Simulation summary

crystal & case & functional & remark & quadrupole coupling C_Q of ¹¹⁵In [MHz] \\
\hline
a-In-Ga-O (cation ratio In:Ga = 2:1) & In atom (bonded to 6 O; 3.17 Å from the defect) at an O vacancy (charge +2; the missing O was bonded to 3 In and 1 Ga; nearest metals In at 2.3 Å, Ga at 2.4 Å, In at 2.5 Å, In at 3.2 Å and Ga at 3.5 Å) & LAK on r2SCAN geometries & such values missed their lab check, which had only other elements; a learned potential made the glass & 318 \\